| crystal | space group | functional | remark | result |
|---|---|---|---|---|
| AsCoLiO4 | No. 62 | r2SCAN+rVV10 | - | highest magnetic moment on any atom 2.55 Bohr magnetons; saturation magnetic polarisation J$_{s}$ 0.00 T; magnetic energy difference ΔE = E$_{other}$ − E$_{FM}$ (lowest-energy other order) -20 meV per magnetic atom |
| Cu$_{8}$GaIr$_{8}$O$_{48}$Sr$_{15}$ | #1 | r2SCAN+U | the magnetic order is undecided | highest magnetic moment on any atom 1.11 Bohr magnetons; saturation magnetic polarisation J$_{s}$ 0.00 T; magnetic energy difference ΔE = E$_{other}$ − E$_{FM}$ (lowest-energy other order) -21 meV per magnetic atom |
| O$_{32}$TcZr$_{15}$ | #1 | r2SCAN | the magnetic order is undecided | highest magnetic moment on any atom 1.67 Bohr magnetons; saturation magnetic polarisation J$_{s}$ 0.06 T; magnetic energy difference ΔE = E$_{other}$ − E$_{FM}$ (lowest-energy other order) 0.0 meV per magnetic atom |
| Hf15MoO32 | Cm | r2SCAN | the magnetic order is undecided | highest magnetic moment on any atom 1.04 Bohr magnetons; saturation magnetic polarisation J$_{s}$ 0.05 T; magnetic energy difference ΔE = E$_{other}$ − E$_{FM}$ (lowest-energy other order) 0.0 meV per magnetic atom |
| Y15VSe16S16 | P1 | r2SCAN | the magnetic order is undecided | highest magnetic moment on any atom 1.76 Bohr magnetons; saturation magnetic polarisation J$_{s}$ 0.02 T; magnetic energy difference ΔE = E$_{other}$ − E$_{FM}$ (lowest-energy other order) 0.0 meV per magnetic atom |
| Fe2V4O13 | P21/c | r2SCAN+U | - | highest magnetic moment on any atom 4.00 Bohr magnetons; saturation magnetic polarisation J$_{s}$ 0.00 T; magnetic energy difference ΔE = E$_{other}$ − E$_{FM}$ (lowest-energy other order) -6 meV per magnetic atom |
| Mg2VO4 | I41/amd | r2SCAN+U | the magnetic order is undecided | highest magnetic moment on any atom 0.76 Bohr magnetons; saturation magnetic polarisation J$_{s}$ 0.16 T; magnetic energy difference ΔE = E$_{other}$ − E$_{FM}$ (lowest-energy other order) 0.0 meV per magnetic atom |
| Ti4CuN2 | R-3m | r2SCAN | the magnetic order is undecided | highest magnetic moment on any atom 0.24 Bohr magnetons; saturation magnetic polarisation J$_{s}$ 0.11 T; magnitude of the spin polarisation P at the Fermi energy 24 %; magnetic energy difference ΔE = E$_{other}$ − E$_{FM}$ (lowest-energy other order) 0.0 meV per magnetic atom |